{"compound": "otherwise H-covered 4H-SiC(0001)", "system": "reaction CH3* → CH3(g) (desorption of a radical) at a surface Si atom, a neighbouring Si bears H, 0.98 nm² cell", "method": "r²SCAN+rVV10", "remark": "not checked against measurements", "E_des [eV]": 3.76}